| Crystal | Symmetry | Theory | Volume [Å^3/atom] |
|---|---|---|---|
| NaLaFeTaO6 | F-43m | CHGNet 0.3.0 (machine-learned potential) | 12.5 |